Calculated properties

According to DFT (r2SCAN), CuScS₂ in P3m1 (remark: doubtful: it includes the strain energy of another functional's geometry) has a ΔEf of -1.52 eV/atom. At the DFT (r2SCAN) level, FeKCl₄ in P2₁/c shows a ΔEf of -1.53 eV/atom.